With PET-OMAD-S (machine-learned potential), we obtain for a (010) slab of orthorhombic ordered CaSn0.5Ge0.5 (Amm2, #38) (9.3 Å slab) a γ_surf of 0.8 J/m2.

Calculations on a (010) slab of orthorhombic Al4TaTi (Amm2, #38) (7.8 Å slab) with GGA-PBEsol yield a γ_surf of 1.9 J/m2.

Calculations on a (110) slab of cubic PtCs2H6 (Fm-3m, #225) (12.5 Å slab) with GGA-PBEsol yield a γ_surf of 0.2 J/m2.

Calculations on a (110) slab of tetragonal NbNO (I41md, #109) (4.2 Å slab) with MACE-MPA-0 (machine-learned potential) yield a γ_surf of 1.5 J/m2.

Calculations on a (110) slab of D03 GaFe3 (6.0 Å slab) with GGA-PBEsol yield a γ_surf of 2.3 J/m2.

With DFT-LDA, we obtain for the (11-20) surface of GaAl2As3 (P3m1) (4.0 Å film) (remark: doubtful: it includes the strain energy of another functional's geometry) a γ_surf of 0.8 J/m2.

With DFT-LDA, we obtain for a (11-20) slab of rhombohedral TiVCN (R3m, #160) (8.8 Å slab) a γ_surf of 3.3 J/m2.

Calculations on a (11-20) slab of trigonal NiCoRu (P3m1, #156) (5.1 Å slab) with vdW-DF-cx (remark: doubtful: it includes the strain energy of another functional's geometry) yield a γ_surf of 3.2 J/m2.

Calculations on a (11-20) slab of trigonal GeSi2C2Sn (P3m1, #156) (7.0 Å slab) with GGA-PBEsol yield a γ_surf of 1.1 J/m2.

With GGA-PBEsol, we obtain for a (11-20) slab of trigonal AlInScN3 (P3m1, #156) (7.8 Å slab) a γ_surf of 2.3 J/m2.

With GGA-PBE, we obtain for a (100) slab of tetragonal Ca4AsSbO (I4mm, #107) (4.6 Å slab) (remark: doubtful: it includes the strain energy of another functional's geometry) a γ_surf of 0.7 J/m2.

With SevenNet-l3i5 (machine-learned potential), we obtain for a (101) slab of tetragonal indium(II) telluride (8.3 Å slab) a γ_surf of 0.3 J/m2.

With rSCAN, we obtain for a (010) slab of monoclinic ordered W0.5Mo0.5Si2 (P21/m, #11) (6.8 Å slab) (remark: doubtful: it includes the strain energy of another functional's geometry) a γ_surf of 2.3 J/m2.

With PET-OMat-S (machine-learned potential), we obtain for a (10-10) slab of trigonal NbTa2C3 (P-3m1, #164) (13.7 Å slab) a γ_surf of 3.0 J/m2.

Calculations on the (110) surface of InAl4 (I4/mmm) (4.2 Å film) with GGA-PBE yield a γ_surf of 0.7 J/m2.

Calculations on a (11-20) slab of hexagonal TiHfSbP (P63mc, #186) (5.6 Å slab) with GGA-PBE yield a γ_surf of 1.5 J/m2.

With r²SCAN, we obtain for a (100) slab of orthorhombic NiIrTi2Si2 (Pmn21, #31) (7.4 Å slab) a γ_surf of 2.6 J/m2.

Calculations on the (10-10) surface of VSe (P63/mmc) (12.7 Å film) with GGA-PBE (remark: doubtful: it includes the strain energy of another functional's geometry) yield a γ_surf of 0.7 J/m2.

With r²SCAN, we obtain for a (100) slab of monoclinic In3Sc2YN6 (C2/m, #12) (13.9 Å slab) a γ_surf of 1.3 J/m2.

With vdW-DF2, we obtain for the (110) surface of Cs2SiF6 (Fm-3m) (9.4 Å film) a γ_surf of 0.3 J/m2.

Calculations on a (010) slab of orthorhombic FeCo (Cmmm, #65) (6.1 Å slab) with EAM (force field) yield a γ_surf of 1.8 J/m2.

Calculations on a (11-20) slab of trigonal ordered Hg0.5Zn0.5S (P3m1, #156) (3.9 Å slab) with GGA-PBE (remark: doubtful: it includes the strain energy of another functional's geometry) yield a γ_surf of 0.2 J/m2.

With GGA-PBEsol, we obtain for the (010) surface of α-V2O5 (Pmmn) (5.8 Å film) a γ_surf of 0.7 J/m2.

With GGA-PBEsol, we obtain for the (11-20) surface of RhF3 (R-3c) (4.9 Å film) a γ_surf of 1.1 J/m2.

With PET-OMAD-S (machine-learned potential), we obtain for the (100) surface of Ru2GeSi (P21) (9.5 Å film) a γ_surf of 2.0 J/m2.

With WC, we obtain for a (001) slab of orthorhombic NiCo2Si6 (Immm, #71) (16.8 Å slab) (remark: doubtful: it includes the strain energy of another functional's geometry) a γ_surf of 2.0 J/m2.

With r²SCAN, we obtain for the (110) surface of RuCo3Ni2 (Pmmm) (4.1 Å film) (remark: doubtful: it includes the strain energy of another functional's geometry) a γ_surf of 2.1 J/m2.

Calculations on a (11-20) slab of trigonal ordered In0.25Al0.75N (P3m1, #156) (6.4 Å slab) with GGA-PBEsol yield a γ_surf of 1.8 J/m2.

Calculations on a (010) slab of monoclinic Bi2Sb2Se3Te3 (C2/m, #12) (6.3 Å slab) with GGA-PBEsol yield a γ_surf of 0.5 J/m2.

Calculations on the (010) surface of PdAuSn8 (C222) (5.8 Å film) with GGA-PBE yield a γ_surf of 0.3 J/m2.

Calculations on a (010) slab of orthorhombic ordered Ge0.5Si0.5O2 (Cmmm, #65) (9.2 Å slab) with GGA-PBEsol yield a γ_surf of 1.2 J/m2.

Calculations on a (010) slab of orthorhombic Ni3Pd2PtSi3 (Amm2, #38) (15.7 Å slab) with MACE-MPA-0 (machine-learned potential) yield a γ_surf of 1.7 J/m2.